crystal, symmetry, theory, result
Mn2IrS4, P4122, HSE06 hybrid DFT, computed least direct gap 0.88 eV; computed band gap with spin-orbit coupling 0.69 eV
potassium copper oxide (KCuO), No. 139, HSE06 hybrid DFT, computed least direct gap 2.92 eV; computed band gap with spin-orbit coupling 2.90 eV
thallium manganese neptunium selenide (Tl₂MnNp₂Se₆), No. 12, HSE06 hybrid DFT, computed least direct gap 1.67 eV
lead copper neptunium oxide (Pb₂CuNpO₆), No. 12, r2SCAN meta-GGA, computed least direct gap 1.38 eV; computed band gap with spin-orbit coupling 1.08 eV
potassium gold iodide (K₄Au₃I), No. 166, r2SCAN meta-GGA, computed least direct gap 2.23 eV; computed band gap with spin-orbit coupling 1.24 eV
cesium silver hafnium fluoride (CsAg₂HfF₈), No. 12, HSE06 hybrid DFT, computed least direct gap 1.03 eV; computed band gap with spin-orbit coupling 1.02 eV
sodium silver chromium chloride (NaAgCrCl₆), No. 5, HSE06 hybrid DFT, computed least direct gap 1.45 eV
Cs₂HgBrCl₃, No. 71, HSE06 hybrid DFT, computed least direct gap 3.55 eV; computed band gap with spin-orbit coupling 2.04 eV; computed least direct gap with spin-orbit coupling 3.44 eV
C₃₂H₂₆N₂O₁₂, No. 2, r²SCAN+rVV10, computed least direct gap 1.05 eV
CuS2Cl6, P-1, r²SCAN+rVV10, computed least direct gap 0.88 eV
CsRbSiTe3, C2/m, HSE06 hybrid DFT, computed least direct gap 1.78 eV; computed band gap with spin-orbit coupling 1.66 eV; computed least direct gap with spin-orbit coupling 1.71 eV
AuAl5Te8, P-42m, r²SCAN+rVV10, computed least direct gap 1.27 eV; computed band gap with spin-orbit coupling 1.14 eV
SiBrCl, No. 9, HSE06 hybrid DFT, computed least direct gap 2.71 eV; computed band gap with spin-orbit coupling 2.71 eV
Na3Sr3SbP2, P-62m, r²SCAN+rVV10, computed least direct gap 1.36 eV; computed band gap with spin-orbit coupling 1.31 eV
K₃Mn(CO₃)(PO₄), No. 11, HSE06 hybrid DFT, computed least direct gap 5.11 eV
Tl₂PdBr₂Cl₂, No. 65, HSE06 hybrid DFT, computed least direct gap 2.24 eV; computed band gap with spin-orbit coupling 1.56 eV; computed least direct gap with spin-orbit coupling 2.21 eV